Calculated properties

C14 TaCo2, (10-11) slab, top layer half a layer of Co, then 2 Co by r2SCAN → outward shift δz of outer Co atoms with respect to mid-slab -0.38 Å
Gd2MoO6 (gadolinium molybdenum oxide) (C2/c), (1 1 0) slab, top layer O, then O, O, Mo, 2 O, Gd and O, from the bulk band edges by r2SCAN → ionization energy 7.87 eV
zinc-blende BN, interstitial Si diffusion, q=+2 by RPA+ on HSE06's orbitals (remark: this method missed its lab check) → migration energy for three-dimensional diffusion 4.53 eV
CdSi(As1−xPx)2 (x = 0.75) (I-42d), random-alloy phase by r2SCAN → mean Cd–As NN distance 2.63 Å, mean Cd–P NN distance 2.57 Å, mean Si–As NN distance 2.35 Å, mean Si–P NN distance 2.26 Å
CaIn2O4 (Fd-3m), (100) surface, ending in half a plane of Ca over 2 O, from the bulk band edges by HSE06 → conduction band minimum below the vacuum level 2.95 eV
Ga7AlSb8 (gallium aluminum antimonide) (F-43m), Sb self-interstitial, in the growth that favours it most by r2SCAN+rVV10 with HSE06 band edges → formation energy ΔEf with the Fermi level at the center of the bandgap 3.44 eV
zinc-blende CuCl (F-43m), (110) surface, ending in half a plane of CuCl over CuCl by r2SCAN → surface energy per unit area 0.12 J/m2
Pr-Cu-Sn compound PrCuSn2 (Cmcm), (0 0 1) slab, top layer PrCuSn2, then PrCuSn2 by r2SCAN → directionally averaged tensile surface stress 1.7 N/m
β-Ga2O3, interstitial F diffusion, q=-1 by HSE06 → migration barrier Em in the [0 1 0] direction 0.54 eV
ScNbIr2Sb2 (Pmn21), (010) surface, ending in ScSb over Ir, from the bulk band edges by HSE06 → conduction band minimum below the vacuum level 2.99 eV
chalcopyrite CdSiAs2, As self-interstitial, in the growth that favours it most by r2SCAN with HSE06 band edges → defect formation energy of the +3 charge state for EF at the valence band edge 2.44 eV, defect formation energy of the +2 charge state for EF at the valence band edge 2.21 eV, defect formation energy of the +1 charge state for EF at the valence band edge 2.06 eV, defect formation energy of the 0 charge state for EF at the valence band edge 2.89 eV, defect formation energy of the -1 charge state for EF at the valence band edge 3.93 eV, defect formation energy of the -2 charge state for EF at the valence band edge 6.29 eV
PtVTe4 (platinum vanadium telluride) (C2/m) by r2SCAN+rVV10 → site-projected magnetic moment of Pt 0.04 Bohr magnetons, site-projected magnetic moment of V 1.85 Bohr magnetons
KDyS2 (potassium dysprosium sulfide) (R-3m), interstitial H by HSE06 (remark: 4f levels left out) → charge-state transition level (+/-) referenced to the VBM 2.16 eV, charge-state transition level (+/-) under the CBM 1.06 eV
Fe2AlO4 spinel (Fd-3m), (1 1 1) slab, top layer half a layer of Fe, then Al by r2SCAN → sphere-integrated magnetic moment of the topmost iron atoms 3.20 Bohr magnetons
Nd2HgO4 (neodymium mercury oxide) (C2/m), (0 0 1) slab, top layer O, then Hg by r2SCAN (remark: 4f levels left out) → energy of occupied surface states above the valence band maximum 0.16 eV, directionally averaged tensile surface stress 0.8 N/m
CaIr3Si7 (calcium iridium silicide) (R-3c), dilute P impurity by r2SCAN (remark: it replaces Si) → enthalpy of solution at saturation 0.82 eV, change in volume on solute incorporation -0.4 Å³ per solute atom
ErPS (Pnma), (1 0 0) slab, top layer P, then ErS, from the bulk band edges by HSE06 (remark: 4f levels left out) → ionization energy 4.64 eV
α-Si3N4 (P31c), Si on N's site, site 2a at 0 0 0.29 by DD-RSH-CAM (remark: further charges may be stable) → full width at half maximum of the emission band at room temperature for hole capture at charge -1 0.65 eV
RbIn5S8 (rubidium indium sulfide) (C2/m), S antisite on the In site, site 4i at 0.21 0 0.84 by r2SCAN with HSE06 band edges (remark: further charges may be stable) → full width at half maximum of the emission band at room temperature for hole capture at charge -1 0.43 eV
Pd3P2S8 (P-3m1), Gd on Pd's site by DD-RSH-CAM (remark: further charges may be stable; 4f levels left out) → charge-state transition level (+/0) referenced to the VBM 2.51 eV, charge-state transition level (+/0) under the CBM 0.75 eV
4H-SiC, Si-site Ge next to Si-site Sc by HSE06 → spin magnetic moment in the 0 charge state 1 Bohr magnetons, spin magnetic moment in the -1 charge state 0 Bohr magnetons
Mg2GeSiN4 (Pmn21), Si-site vacancy, in the growth that favours it most by r2SCAN with HSE06 band edges (remark: further charges may be stable) → formation energy ΔEf with the Fermi level at the center of the bandgap 7.11 eV
TmAgSe2 (P212121), interstitial Se by r2SCAN with HSE06 band edges → full width at half maximum of the emission band at room temperature for hole capture at charge -2 0.43 eV
CaMg2N2 (calcium magnesium nitride) (P-3m1), Ca self-interstitial, in the growth that favours it most by r2SCAN with HSE06 band edges (remark: further charges may be stable) → formation energy ΔEf with the Fermi level at the center of the bandgap 4.00 eV